Computed values

At the strained cells' levels (r2SCAN, without spin-orbit coupling) level, ZnAg2SiS4 (Pc) shows a DP constant for holes of 2.0 eV.
At the TASK level, W3Sr5O14 (Aea2) shows a computed difference between the minimum direct gap and the fundamental gap with the TASK functional of 0.21 eV.